Calculated properties

Boltzmann equation in PET-MAD, on a structure that the potential relaxed and DFT didn't run on Sr3Nb4O8Te in P2_1/m, #11, temperature: 300 finished: direction-averaged lattice thermal conductivity at 300 K from the phonon BTE with a machine-learning interatomic potential = 7.84 W/m-K, maximum directional lattice thermal conductivity κ_lat at T = 300 K (BTE with MLIP force constants) = 10.97 W/m-K, lattice contribution to the thermal conductivity at 300 K, minimized over direction (Boltzmann equation, ML interatomic potential) = 2.79 W/m-K, κL anisotropy (max/min) at 300 K from the phonon BTE with an ML potential = 3.93, average lattice thermal conductivity without isotope scattering at 300 K from the Boltzmann transport equation with a machine-learned interatomic potential = 7.90 W/m-K, mean ratio of phonon linewidth to phonon frequency at 300 K from the Boltzmann equation with MLIP force constants = 0.78 %
r2SCAN+rVV10 run on WC-type MoN finished: formation energy = -0.48 eV per atom [expt.: MoN (phase not stated): formation enthalpy = -70 kJ/mol]
r2SCAN+rVV10 run on Ca5Sb2Te2(001) in Cmce, #64 finished: specific surface energy = 0.73 J m⁻²
PBEsol, with the gap widened to HSE06's run on tetragonal TmAgTe2, carriers: holes (remark: 4f levels left out) finished: ion-clamped dielectric constant (Eg increased to the HSE06 value) = 9.9, static dielectric constant ε0 with a scissor correction to the HSE06 gap = 20.5
PBEsol, with HSE06's band energies run on CuMg2AlSe4 in I-42m, #121 finished: relative contribution of acoustic phonons to the resistivity for conduction electrons, to the nearest 5 per cent = 5 %, electron transport lifetime τtr = 59 fs, electron mobility along the highest-mobility axis (full matrix elements) = 550 cm2/V·s, absolute value of the Seebeck coefficient S at n = 10¹⁸ cm⁻³ (n-type, same model) = 240 μV/K, DOS effective mass m*d of electrons with HSE06 band energies = 0.19 m0, basal-plane electron mobility (tetragonal, trigonal or hexagonal crystal) = 520 cm2/V·s
HSE06 with spin-orbit coupling where it matters, over all directions run on PdSeS in P2_12_12_1, #19, carriers: electrons finished: conduction-band effective mass = 0.45 m0
GGA-PBEsol run on La6CuCd2 in P-62m, #189 finished: computed band gap Eg = 0.00 eV
r²SCAN run on MgZnSiO4(3-1-21) in R3, #146 finished: specific surface energy = 1.39 J m⁻²
Boltzmann equation in PET-MAD, on a structure that the potential relaxed and DFT didn't run on Mg2ZnV2O8 in I-4, #82, temperature: 300 finished: direction-averaged lattice thermal conductivity at 300 K from the phonon BTE with a machine-learning interatomic potential = 1.50 W/m-K, maximum directional lattice thermal conductivity κ_lat at T = 300 K (BTE with MLIP force constants) = 1.72 W/m-K, lattice contribution to the thermal conductivity at 300 K, minimized over direction (Boltzmann equation, ML interatomic potential) = 1.05 W/m-K, κL anisotropy (max/min) at 300 K from the phonon BTE with an ML potential = 1.65, average lattice thermal conductivity without isotope scattering at 300 K from the Boltzmann transport equation with a machine-learned interatomic potential = 1.50 W/m-K, mean ratio of phonon linewidth to phonon frequency at 300 K from the Boltzmann equation with MLIP force constants = 3.98 %
GGA-PBEsol run on K2ThCl6 in P-62m, #189 finished: density ρ = 3.73 g/cm3
r2SCAN+rVV10 run on Cs6InSb3 in P21/m finished: density ρ = 4.71 g/cm3, signed distance to the hull of all other phases (positive above) = -45 meV atom⁻¹, cohesive energy (E_coh) = 2.21 eV per atom
r²SCAN run on Cu(CO)(BF4) in R3m, #160, (0001) surface finished: specific surface energy = 0.04 J m⁻²